DFT results

* Mg3Sr2Ba3 (Immm): r²SCAN d ln M/d ln V 0.44, bulk modulus B 14.5 GPa
* GaAgSc (P-6m2): r²SCAN d ln M/d ln V -0.85, bulk modulus B 90.0 GPa
* FeWP2 (P63/mmc): r²SCAN d ln M/d ln V 1.75, bulk modulus B 193 GPa
* TiMgSc2O (P4/mmm): r²SCAN d ln M/d ln V 2.04, bulk modulus B 94.7 GPa
* Sc4Ni2RhIn (R-3m): r²SCAN d ln M/d ln V 3.19, bulk modulus B 106 GPa
* CuCr3Ta2 (P63/mmc): r²SCAN d ln M/d ln V 15.1, bulk modulus B 183 GPa
* NiCo3As4 (Pm): r²SCAN d ln M/d ln V 2.31, bulk modulus B 150 GPa
* Al2AuMn (P4/mmm): r²SCAN d ln M/d ln V 0.93, bulk modulus B 120 GPa
* Pd5Pt (Cmmm): r²SCAN d ln M/d ln V 2.22, bulk modulus B 195 GPa
* AlCo6Ti (P4/mmm): r²SCAN d ln M/d ln V 0.84, bulk modulus B 185 GPa
* Bi2Ru2O7 (Fd-3m): r²SCAN d ln M/d ln V 1.45, bulk modulus B 189 GPa
* Sn3ZnLa4 (Pmm2): r²SCAN d ln M/d ln V -0.54, bulk modulus B 55.2 GPa